{"compound": "SiP2O7", "space_group": "P6_3/m", "method": "HSE06", "theoretical least direct gap [eV]": 8.19}
{"compound": "Sr2VO4Br", "space_group": "Pbcm", "method": "DD-r2SCANH with spin-orbit coupling", "theoretical band gap [eV]": 6.04}
{"compound": "La2InTe(10-11)", "space_group": "R-3m", "method": "r2SCAN+rVV10", "surface energy [J/m2]": 0.91}
{"compound": "LiCu3(112)", "space_group": "I4/mmm", "method": "the study of adsorption in HSE06 (starting from r2SCAN's structures)", "adsorption energy of S by HSE06 [eV]": -1.588}
{"compound": "YBiO3", "space_group": "R3c", "system": "point defect S_i", "method": "the study of a defect (r2SCAN, against HSE06's band edges)", "defect's formation energy in mid-gap, under the growth that favours it [eV]": 2.98, "interstitial's formation energy in mid-gap, from its element [eV]": 2.23}
{"compound": "W11Al4", "space_group": "P-1", "system": "(010) surface", "method": "r2SCAN", "work function [eV]": 3.97}
{"compound": "Ca2PI", "space_group": "R-3m", "method": "HSE06", "theoretical band gap [eV]": 2.42}
{"compound": "Zr6AlAs2", "space_group": "P-62m", "method": "r2SCAN", "shear modulus [GPa]": 67, "Young's modulus [GPa]": 170}
{"compound": "Pr2Co2Al", "space_group": "Immm", "system": "treated as non-magnetic", "method": "r2SCAN", "energy of formation [eV/atom]": -0.07}
{"compound": "chalcopyrite CdSiAs2", "space_group": "I-42d", "method": "the Wannier-Mott model (on r2SCAN's masses and permittivity)", "remark": "by the Wannier-Mott model", "theoretical binding energy of the exciton that the optical gap counts [eV]": 0.01}
{"compound": "tulameenite (FePt2Cu)", "method": "r2SCAN", "largest atomic moment [μB]": 3.50, "magnetisation [T]": 0.00, "size of the spin polarisation at Fermi level [%]": 0.00, "lead of parallel spins over the best other order [meV per magnetic atom]": -142}
{"compound": "BiAlTeO6", "space_group": "P-31c", "method": "HSE06", "theoretical least direct gap [eV]": 4.11, "theoretical band gap with spin-orbit coupling [eV]": 3.33, "density [g/cm³]": 6.84, "energy above competing phases [meV/atom]": -29}